non-crystalline Co87Zr7B6 by r2SCAN meta-GGA (remark: a learned potential made the glass) → mass density (ρ) 8.532 g cm⁻³, ⟨CN⟩ 12.5, bond length averaged over all bonds 2.531 Å, formation energy E_f 0.0326 eV atom⁻¹
(SiO2)0.5(GeO2)0.239(Al2O3)0.087(ZrO2)0.174 glass by r²SCAN+rVV10 (remark: a learned potential made the glass) → mass density (ρ) 3.054 g cm⁻³, modulus of elasticity in tension 61.4 GPa, mean coordination of the cations 4.23, bond length averaged over all bonds 1.750 Å, formation energy E_f -2.78 eV atom⁻¹
(HfO2)0.701(Al2O3)0.182(La2O3)0.117 glass by r²SCAN with HSE06's shift (remark: a learned potential made the glass) → computed Tauc-plot optical bandgap 5.55 eV, index of refraction (n) for 633 nm light 1.975
amorphous Ge31Si5Se56.3Te7.7 by r²SCAN+D3 (remark: a learned potential made the glass) → energy of formation -0.190 eV atom⁻¹
(Al2O3)0.504(HfO2)0.271(ZrO2)0.226 glass by r²SCAN+rVV10 (remark: a learned potential made the glass) → mass density (ρ) 4.977 g cm⁻³, modulus of elasticity in tension 158 GPa, mean coordination of the cations 5.29, bond length averaged over all bonds 1.941 Å, formation energy E_f -3.39 eV atom⁻¹
(Al2O3)0.523(La2O3)0.346(ZrO2)0.131 glass by r2SCAN meta-GGA (remark: a learned potential made the glass) → εs 16.5
In17As48Se35 glass by r²SCAN with HSE06's shift (remark: a learned potential made the glass; this method failed a lab check: Tauc gap, between like materials) → computed Tauc-plot optical bandgap 1.00 eV
(SiO2)0.571(P2O5)0.143(TiO2)0.286 glass by r²SCAN+rVV10 (remark: a learned potential made the glass) → mass density (ρ) 2.535 g cm⁻³, modulus of elasticity in tension 61.0 GPa, mean coordination of the cations 4.26, bond length averaged over all bonds 1.677 Å, formation energy E_f -2.86 eV atom⁻¹
Si0.82B0.18O1.273N0.424 glass by r²SCAN with HSE06's shift (remark: a learned potential made the glass) → computed Tauc-plot optical bandgap 5.95 eV, index of refraction (n) for 633 nm light 1.619
amorphous As44S56 by a learned potential → mass density (ρ) 3.063 g cm⁻³, atomic density 36.22 atoms/nm³, ⟨r⟩ 2.442
amorphous Ta54Ti36Bi10 oxide by r²SCAN+rVV10 (remark: a learned potential made the glass) → mass density (ρ) 6.812 g cm⁻³, modulus of elasticity in tension 93.3 GPa, mean coordination of the cations 5.69, bond length averaged over all bonds 1.995 Å, formation energy E_f -3.00 eV atom⁻¹
(Ta2O5)0.724(ZrO2)0.276 glass by r²SCAN+rVV10 (remark: a learned potential made the glass) → mass density (ρ) 7.304 g cm⁻³, modulus of elasticity in tension 95.2 GPa, mean coordination of the cations 5.75, bond length averaged over all bonds 1.985 Å, formation energy E_f -3.11 eV atom⁻¹